Calculated properties

compound	symmetry	method	plasma energy ħω_p [eV]	√⟨v_F²⟩ [×10⁵ m/s]	ρλ [×10⁻¹⁶ Ω m²]	lowest plasma frequency ωp [eV]	ωp,max [eV]	resistivity scaling figure of merit ρλ for the best axis [×10⁻¹⁶ Ω m²]
Ni5Ge	C2/m	r2SCAN meta-GGA	4.70	3.21	9.16	4.20	5.17	8.59
Ba-Zn-Ga compound Ba₂ZnGa₂	C2/m	r2SCAN meta-GGA	2.29	2.90	30.0	2.16	2.51	25.9
Sr2NiPtO6	P21/c	r2SCAN+U	0.99	1.22	67.2	0.89	1.05	59.2
Sr3Au4Bi4	Immm	r2SCAN+rVV10	3.33	7.08	35.6	1.55	4.35	21.4
Mg-Pd-Al compound MgPd₂Al	P4/mmm	r2SCAN meta-GGA	7.39	9.41	8.79	7.26	7.64	8.56
Hf3Co2Zn	P4/mmm	r2SCAN meta-GGA	2.55	3.61	30.0	0.91	3.05	21.3
Pd-Pt-Ag compound Pd₄PtAg₃	C2/m	r2SCAN meta-GGA	4.88	3.77	9.68	4.56	5.11	8.67
lanthanum yttrium antimonide La₄YSb₅	I4/m	r2SCAN+rVV10	1.19	4.63	165	1.18	1.20	164
Mg-Hf-Zn compound MgHfZn₂	P4/mmm	r2SCAN meta-GGA	5.26	6.42	11.9	5.24	5.30	11.6
CaLa3Pt3	R-3	r2SCAN meta-GGA	1.93	2.49	36.2	1.88	2.04	34.0
cobalt manganese selenide CoMn₂Se₄	C2/m	r2SCAN meta-GGA	3.09	4.37	24.4	2.87	3.49	19.9
Y2Au3Ga2	C2/m	r2SCAN meta-GGA	3.89	5.07	17.4	2.34	5.20	9.90
BaRhIrZn	R3m	r2SCAN meta-GGA	3.56	3.85	20.0	1.84	4.16	14.3
La4IrTe2Se	P2/m	r2SCAN+rVV10	2.28	2.92	29.1	1.84	2.65	21.8
Au8InAl2	C2/m	r2SCAN meta-GGA	6.29	11.0	14.2	5.75	6.73	12.5
Sr-Au-Zn-Sn compound SrAuZn₂Sn	I4mm	r2SCAN meta-GGA	5.36	8.89	15.8	4.97	6.05	14.5
lanthanum vanadium silicide LaVSi	P4/nmm	r2SCAN meta-GGA	2.35	2.70	26.7	1.65	2.63	21.5
Ca2CuRuO6	C2	r2SCAN+U	0.38	1.02	380	0.28	0.45	284
Sc-Ni-Zn compound ScNiZn₅	P4/mmm	r2SCAN meta-GGA	5.32	5.96	10.9	5.15	5.41	10.4
Zr4GaC2Sb	P-6m2	r2SCAN meta-GGA	4.11	5.46	16.4	2.37	4.75	12.6
Sc-Cu-Ag compound ScCuAg	P4/mmm	r2SCAN meta-GGA	4.27	5.72	16.5	3.43	4.64	14.5
Zr-Ni-Zn compound ZrNiZn₂	Cmcm	r2SCAN meta-GGA	3.98	3.95	13.1	3.80	4.26	12.1
Sc-Pt-Ag compound Sc₂Pt₉Ag	P4/mmm	r2SCAN meta-GGA	4.81	4.00	9.59	3.76	5.26	8.36
SrCaAu	Pnma	r2SCAN meta-GGA	2.88	3.71	23.7	2.57	3.31	19.0
chromium nitride CrN	P6₃/mmc	r2SCAN meta-GGA	0.85	1.47	113	0.48	1.30	53.3
Co-Ni-Ga compound CoNi₂Ga₆	P3̄m1	r2SCAN meta-GGA	5.92	6.48	9.75	5.74	6.00	9.43
potassium silver chloride K₃Ag₂Cl₇	I4/mmm	r2SCAN+rVV10	2.54	6.18	47.7	0.24	3.10	31.9
YPd4In6	I-42m	r2SCAN meta-GGA	3.30	5.23	25.7	3.02	3.44	24.0
tantalum nickel germanide Ta₂Ni₉Ge	P4/mmm	r2SCAN meta-GGA	2.12	1.73	21.7	1.20	2.45	16.7
Sr-Eu-Cu-Sn compound SrEuCu₂Sn₄	Amm2	r2SCAN meta-GGA	3.61	5.68	23.5	2.08	4.18	18.2
NiPt3Al	Cmcm	r2SCAN meta-GGA	4.86	4.71	12.2	3.97	5.29	9.87
Ba-Zn compound Ba₂Zn₃	Cmce	r2SCAN meta-GGA	2.97	3.53	21.5	2.43	3.77	14.8